First-principles data

Within r2SCAN, a (110)-oriented surface of vanadium mononitride (VN) (I4_1md, #109) (film thickness 6.6 Å) is found to have an E_vac − E_CBM of 2.94 eV. ordered Cd0.6Zn0.4Se0.4Te0.6(11-20) surface (R3m, #160) (film thickness 8.7 Å) was studied in HISS, where its E_vac − E_CBM equals 3.65 eV. A (11-20) thin film of LiSn3BiTe5 (film thickness ~9 Å, plane indexed on the ordered lattice, Pb replacing the outermost Sn atoms) was studied in r2SCAN, where its E_vac − E_CBM equals 3.80 eV. ullmannite-type IrBiTe(001) surface (film thickness 9.8 Å) was studied in r2SCAN, where its E_vac − E_CBM equals 4.58 eV. Vanadium substituting for Hf (next to 6 S) in a sheet of Hf2SnS5Se (sublattice concentration 1/6) was studied in r2SCAN, where its E_vac − E_CBM equals 6.10 eV. Within LDA, CaBiO2I(100) surface (I4mm, #107) (film thickness 6.0 Å) is found to have an E_vac − E_CBM of 4.06 eV. Within r2SCAN, a sheet of SrMg2I6 is found to have an E_vac − E_CBM of 2.65 eV. A two-dimensional crystal of Sb6Se4Te5 (C2/m, #12) (1 layer thick) was studied in r2SCAN+D3(BJ), where its E_vac − E_CBM equals 4.52 eV. Within WC, the neutral point defect V_{Pb} in a sheet of CaPb2Br6 (periodic cell with 27 atoms) is found to have an E_vac − E_CBM of 6.35 eV. Within r2SCAN, a two-dimensional crystal of HfSSe (C2/m, #12) (5-layer slab) is found to have an E_vac − E_CBM of 5.14 eV. NaBC(11-20) surface (P6_3/mmc, #194) (film thickness 4.2 Å) was studied in HSE06, where its E_vac − E_CBM equals 2.12 eV. Experimentally, La2O3 (P-3m1) has an electron affinity of 1.9 eV. hexagonal lanthana(10-11) surface (film thickness 5.9 Å) was studied in r2SCAN, where its E_vac − E_CBM equals 0.89 eV. Within HISS, SrCa5S6(010) surface (C2/m, #12) (film thickness 6.0 Å) is found to have an E_vac − E_CBM of 2.27 eV. The (11-20) surface of CsLuTe2 (P63/mmc) (6.6 Å film) was studied in PBEsol, where its E_vac − E_CBM equals 2.81 eV. Within r2SCAN, K5AuI4(110) surface (I4/mmm, #139) (film thickness 13.9 Å) is found to have an E_vac − E_CBM of 1.89 eV. ordered Mg0.2Zn0.8Se0.8Te0.2(010) surface (Cm, #8) (film thickness 6.1 Å) was studied in HISS, where its E_vac − E_CBM equals 3.19 eV. Within LDA, the (100) surface of BaCaPb (P4/nmm) (10.5 Å film) is found to have an E_vac − E_CBM of 2.62 eV. K2NaNbO4(100) surface (I-4, #82) (film thickness 8.6 Å) was studied in vdW-DF2, where its E_vac − E_CBM equals 1.55 eV. BaRhO6I(11-20) surface (P312, #149) (film thickness 10.5 Å) was studied in LDA, where its E_vac − E_CBM equals 4.77 eV. Within HSE06, In2AlNP2(010) surface (Imm2, #44) (film thickness 7.9 Å) is found to have an E_vac − E_CBM of 4.03 eV. Within rVV10, a sheet of Sc2Bi2Sb2Te9 (Cm) (2 layers) is found to have an E_vac − E_CBM of 4.39 eV. Hg3SeTe2(100) surface (I-4m2, #119) (film thickness 6.8 Å) was studied in rSCAN, where its E_vac − E_CBM equals 4.37 eV. Li6S2Se(101) surface (I4/mmm, #139) (film thickness 4.0 Å) was studied in vdW-DF, where its E_vac − E_CBM equals 1.37 eV. Within LDA, the (010) surface of Al3PAs2 (Imm2) (17.9 Å film) is found to have an E_vac − E_CBM of 4.64 eV. Within vdW-DF2, CsRhSe2(11-20) surface (P-3m1, #164) (film thickness 9.7 Å) is found to have an E_vac − E_CBM of 3.24 eV. Within HSE06+D3(BJ), a two-dimensional crystal of SnTeS4 (Pmn2_1, #31) (4-layer slab) is found to have an E_vac − E_CBM of 4.93 eV. A (0001)-oriented surface of tin ditelluride (SnTe2) (P-3m1, #164) (film thickness 5.7 Å) was studied in HSE06 (remark: doubtful), where its E_vac − E_CBM equals 5.47 eV. A (110) thin film of Cs2LiFeCl6 (thickness: approx. 14 Å) was studied in PBEsol (remark: not the ground state), where its E_vac − E_CBM equals 5.87 eV. A two-dimensional crystal of Sn3Se2S4 was studied in PBEsol+D3(BJ), where its E_vac − E_CBM equals 5.15 eV. Within HSE06, a (001) thin film of AgBS2 (film thickness ~9 Å, plane indexed on the ordered lattice, Se replacing the outermost S atoms) is found to have an E_vac − E_CBM of 3.87 eV. Within r2SCAN+D3(BJ), KCaBrI2(100) surface (P2_1/m, #11) (film thickness 17.5 Å) is found to have an E_vac − E_CBM of 2.24 eV. The (11-20) surface of MgBe2Zn2S5 (R3m) (3.7 Å film) was studied in HSE06, where its E_vac − E_CBM equals 2.79 eV.